Q: What does Boltzmann equation in PET-MAD, on a structure that the potential relaxed and DFT didn't give for Ga4O3N2 (#194) (temperature: 300)?
A: The share of the lattice thermal conductivity that is tunnelling between modes at 300 K by the Boltzmann equation in a learned potential is 4.38 %, the share of the heat-carrying phonons' scattering that is by four-phonon collisions at 300 K by the Boltzmann equation in a learned potential is 7.2 %, the free path beyond which half of the heat is carried at 300 K by the Boltzmann equation in a learned potential is 17.6 nm, the lattice thermal conductivity along a at 300 K by the Boltzmann equation in a learned potential is 10.66 W/(m K), the lattice thermal conductivity along b at 300 K by the Boltzmann equation in a learned potential is 10.66 W/(m K) and the lattice thermal conductivity along c at 300 K by the Boltzmann equation in a learned potential is 6.64 W/(m K).

Task: estimate the Boltzmann equation in PET-MAD, on a structure that the potential relaxed and DFT didn't result for LaBeB3O7 (#7) (temperature: 300).
Answer: share of the lattice thermal conductivity that is tunnelling between modes at 300 K by the Boltzmann equation in a learned potential 4.22 %, share of the heat-carrying phonons' scattering that is by four-phonon collisions at 300 K by the Boltzmann equation in a learned potential 5.5 %, free path beyond which half of the heat is carried at 300 K by the Boltzmann equation in a learned potential 23.6 nm, lattice thermal conductivity along a at 300 K by the Boltzmann equation in a learned potential 7.53 W/(m K), lattice thermal conductivity along b at 300 K by the Boltzmann equation in a learned potential 11.02 W/(m K) and lattice thermal conductivity along c at 300 K by the Boltzmann equation in a learned potential 9.91 W/(m K)

Task: estimate the Boltzmann equation in PET-MAD, on a structure that the potential relaxed and DFT didn't result for Sr3Pb3Cu3Sn3SbS16 (#161) (temperature: 300).
Answer: share of the lattice thermal conductivity that is tunnelling between modes at 300 K by the Boltzmann equation in a learned potential 42.99 %, share of the heat-carrying phonons' scattering that is by four-phonon collisions at 300 K by the Boltzmann equation in a learned potential 10.3 %, free path beyond which half of the heat is carried at 300 K by the Boltzmann equation in a learned potential 33.9 nm, lattice thermal conductivity along a at 300 K by the Boltzmann equation in a learned potential 0.49 W/(m K), lattice thermal conductivity along b at 300 K by the Boltzmann equation in a learned potential 0.49 W/(m K) and lattice thermal conductivity along c at 300 K by the Boltzmann equation in a learned potential 0.48 W/(m K)

Task: estimate the Boltzmann equation in PET-MAD, on a structure that the potential relaxed and DFT didn't result for CsCuO2 (#63) (temperature: 300).
Answer: share of the lattice thermal conductivity that is tunnelling between modes at 300 K by the Boltzmann equation in a learned potential 5.00 %, share of the heat-carrying phonons' scattering that is by four-phonon collisions at 300 K by the Boltzmann equation in a learned potential 20.0 %, free path beyond which half of the heat is carried at 300 K by the Boltzmann equation in a learned potential 7.1 nm, lattice thermal conductivity along a at 300 K by the Boltzmann equation in a learned potential 0.57 W/(m K), lattice thermal conductivity along b at 300 K by the Boltzmann equation in a learned potential 0.68 W/(m K) and lattice thermal conductivity along c at 300 K by the Boltzmann equation in a learned potential 8.96 W/(m K)

Q: What does Boltzmann equation in PET-OMat, on a structure that the potential relaxed and DFT didn't give for manganese gallate (#227) (temperature: 300, grain: 50)?
A: The share of the lattice thermal conductivity that is tunnelling between modes at 300 K by the Boltzmann equation in a learned potential is 6.07 %, the share of the heat-carrying phonons' scattering that is by four-phonon collisions at 300 K by the Boltzmann equation in a learned potential is 4.4 %, the free path beyond which half of the heat is carried at 300 K by the Boltzmann equation in a learned potential is 66.3 nm, the lattice thermal conductivity along a at 300 K by the Boltzmann equation in a learned potential is 12.23 W/(m K), the lattice thermal conductivity along b at 300 K by the Boltzmann equation in a learned potential is 12.23 W/(m K) and the lattice thermal conductivity along c at 300 K by the Boltzmann equation in a learned potential is 12.23 W/(m K).

Task: estimate the Boltzmann equation in PET-MAD, on a structure that the potential relaxed and DFT didn't result for TcAlGe (#129) (temperature: 300).
Answer: share of the lattice thermal conductivity that is tunnelling between modes at 300 K by the Boltzmann equation in a learned potential 1.43 %, share of the heat-carrying phonons' scattering that is by four-phonon collisions at 300 K by the Boltzmann equation in a learned potential 7.1 %, free path beyond which half of the heat is carried at 300 K by the Boltzmann equation in a learned potential 21.8 nm, lattice thermal conductivity along a at 300 K by the Boltzmann equation in a learned potential 17.37 W/(m K), lattice thermal conductivity along b at 300 K by the Boltzmann equation in a learned potential 17.37 W/(m K) and lattice thermal conductivity along c at 300 K by the Boltzmann equation in a learned potential 11.49 W/(m K)

Q: What does Boltzmann equation in PET-MAD, on a structure that the potential relaxed and DFT didn't give for LiLuSi (F-43m) (temperature: 300)?
A: The share of the lattice thermal conductivity that is tunnelling between modes at 300 K by the Boltzmann equation in a learned potential is 0.88 %, the share of the heat-carrying phonons' scattering that is by four-phonon collisions at 300 K by the Boltzmann equation in a learned potential is 14.3 %, the free path beyond which half of the heat is carried at 300 K by the Boltzmann equation in a learned potential is 117.1 nm, the lattice thermal conductivity along a at 300 K by the Boltzmann equation in a learned potential is 9.41 W/(m K), the lattice thermal conductivity along b at 300 K by the Boltzmann equation in a learned potential is 9.41 W/(m K) and the lattice thermal conductivity along c at 300 K by the Boltzmann equation in a learned potential is 9.41 W/(m K).

Q: What does Boltzmann equation in PET-OMat, on a structure that the potential relaxed and DFT didn't give for NiPd4O5 (#84) (temperature: 300)?
A: The share of the lattice thermal conductivity that is tunnelling between modes at 300 K by the Boltzmann equation in a learned potential is 0.67 %, the share of the heat-carrying phonons' scattering that is by four-phonon collisions at 300 K by the Boltzmann equation in a learned potential is 10.2 %, the free path beyond which half of the heat is carried at 300 K by the Boltzmann equation in a learned potential is 155.6 nm, the lattice thermal conductivity along a at 300 K by the Boltzmann equation in a learned potential is 41.28 W/(m K), the lattice thermal conductivity along b at 300 K by the Boltzmann equation in a learned potential is 41.28 W/(m K) and the lattice thermal conductivity along c at 300 K by the Boltzmann equation in a learned potential is 48.69 W/(m K).

Task: estimate the Boltzmann equation in PET-MAD, on a structure that the potential relaxed and DFT didn't result for Li2Be2SiS5 (C2) (temperature: 300).
Answer: share of the lattice thermal conductivity that is tunnelling between modes at 300 K by the Boltzmann equation in a learned potential 0.92 %, share of the heat-carrying phonons' scattering that is by four-phonon collisions at 300 K by the Boltzmann equation in a learned potential 8.2 %, free path beyond which half of the heat is carried at 300 K by the Boltzmann equation in a learned potential 99.6 nm, lattice thermal conductivity along a at 300 K by the Boltzmann equation in a learned potential 17.22 W/(m K), lattice thermal conductivity along b at 300 K by the Boltzmann equation in a learned potential 14.30 W/(m K) and lattice thermal conductivity along c at 300 K by the Boltzmann equation in a learned potential 14.75 W/(m K)

Task: estimate the Boltzmann equation in PET-MAD, on a structure that the potential relaxed and DFT didn't result for CdAlAsTe (#25) (temperature: 300).
Answer: share of the lattice thermal conductivity that is tunnelling between modes at 300 K by the Boltzmann equation in a learned potential 0.32 %, share of the heat-carrying phonons' scattering that is by four-phonon collisions at 300 K by the Boltzmann equation in a learned potential 17.1 %, free path beyond which half of the heat is carried at 300 K by the Boltzmann equation in a learned potential 150.1 nm, lattice thermal conductivity along a at 300 K by the Boltzmann equation in a learned potential 10.47 W/(m K), lattice thermal conductivity along b at 300 K by the Boltzmann equation in a learned potential 9.64 W/(m K) and lattice thermal conductivity along c at 300 K by the Boltzmann equation in a learned potential 6.65 W/(m K)

Task: estimate the Boltzmann equation in PET-MAD, on a structure that the potential relaxed and DFT didn't result for MgGeSb2 (I-42d) (temperature: 300).
Answer: share of the lattice thermal conductivity that is tunnelling between modes at 300 K by the Boltzmann equation in a learned potential 1.20 %, share of the heat-carrying phonons' scattering that is by four-phonon collisions at 300 K by the Boltzmann equation in a learned potential 12.7 %, free path beyond which half of the heat is carried at 300 K by the Boltzmann equation in a learned potential 181.3 nm, lattice thermal conductivity along a at 300 K by the Boltzmann equation in a learned potential 7.03 W/(m K), lattice thermal conductivity along b at 300 K by the Boltzmann equation in a learned potential 7.03 W/(m K) and lattice thermal conductivity along c at 300 K by the Boltzmann equation in a learned potential 7.19 W/(m K)

Q: What does Boltzmann equation in PET-MAD, on a structure that the potential relaxed and DFT didn't give for CuCdGeSiAs3Te (P1) (temperature: 300)?
A: The share of the lattice thermal conductivity that is tunnelling between modes at 300 K by the Boltzmann equation in a learned potential is 1.28 %, the share of the heat-carrying phonons' scattering that is by four-phonon collisions at 300 K by the Boltzmann equation in a learned potential is 9.4 %, the free path beyond which half of the heat is carried at 300 K by the Boltzmann equation in a learned potential is 136.2 nm, the lattice thermal conductivity along a at 300 K by the Boltzmann equation in a learned potential is 5.37 W/(m K), the lattice thermal conductivity along b at 300 K by the Boltzmann equation in a learned potential is 5.51 W/(m K) and the lattice thermal conductivity along c at 300 K by the Boltzmann equation in a learned potential is 5.36 W/(m K).

Q: What does Boltzmann equation in PET-OMat, on a structure that the potential relaxed and DFT didn't give for Li3Zr4Ni4In3Pb (#160) (temperature: 300)?
A: The share of the lattice thermal conductivity that is tunnelling between modes at 300 K by the Boltzmann equation in a learned potential is 3.05 %, the share of the heat-carrying phonons' scattering that is by four-phonon collisions at 300 K by the Boltzmann equation in a learned potential is 5.4 %, the free path beyond which half of the heat is carried at 300 K by the Boltzmann equation in a learned potential is 36.0 nm, the lattice thermal conductivity along a at 300 K by the Boltzmann equation in a learned potential is 5.63 W/(m K), the lattice thermal conductivity along b at 300 K by the Boltzmann equation in a learned potential is 5.63 W/(m K) and the lattice thermal conductivity along c at 300 K by the Boltzmann equation in a learned potential is 4.16 W/(m K).

Task: estimate the Boltzmann equation in PET-OMat, on a structure that the potential relaxed and DFT didn't result for magnesium chromite (#227) (temperature: 300).
Answer: share of the lattice thermal conductivity that is tunnelling between modes at 300 K by the Boltzmann equation in a learned potential 1.31 %, share of the heat-carrying phonons' scattering that is by four-phonon collisions at 300 K by the Boltzmann equation in a learned potential 2.2 %, free path beyond which half of the heat is carried at 300 K by the Boltzmann equation in a learned potential 173.9 nm, lattice thermal conductivity along a at 300 K by the Boltzmann equation in a learned potential 51.56 W/(m K), lattice thermal conductivity along b at 300 K by the Boltzmann equation in a learned potential 51.56 W/(m K) and lattice thermal conductivity along c at 300 K by the Boltzmann equation in a learned potential 51.56 W/(m K)

Task: estimate the Boltzmann equation in PET-MAD, on a structure that the potential relaxed and DFT didn't result for Ba2C3 (#12) (temperature: 300).
Answer: share of the lattice thermal conductivity that is tunnelling between modes at 300 K by the Boltzmann equation in a learned potential 1.52 %, share of the heat-carrying phonons' scattering that is by four-phonon collisions at 300 K by the Boltzmann equation in a learned potential 8.9 %, free path beyond which half of the heat is carried at 300 K by the Boltzmann equation in a learned potential 32.6 nm, lattice thermal conductivity along a at 300 K by the Boltzmann equation in a learned potential 7.40 W/(m K), lattice thermal conductivity along b at 300 K by the Boltzmann equation in a learned potential 6.21 W/(m K) and lattice thermal conductivity along c at 300 K by the Boltzmann equation in a learned potential 5.70 W/(m K)

Task: estimate the Boltzmann equation in PET-MAD, on a structure that the potential relaxed and DFT didn't result for Y2ScN3 (P-3m1) (temperature: 300).
Answer: share of the lattice thermal conductivity that is tunnelling between modes at 300 K by the Boltzmann equation in a learned potential 4.05 %, share of the heat-carrying phonons' scattering that is by four-phonon collisions at 300 K by the Boltzmann equation in a learned potential 7.2 %, free path beyond which half of the heat is carried at 300 K by the Boltzmann equation in a learned potential 25.9 nm, lattice thermal conductivity along a at 300 K by the Boltzmann equation in a learned potential 10.25 W/(m K), lattice thermal conductivity along b at 300 K by the Boltzmann equation in a learned potential 10.25 W/(m K) and lattice thermal conductivity along c at 300 K by the Boltzmann equation in a learned potential 10.83 W/(m K)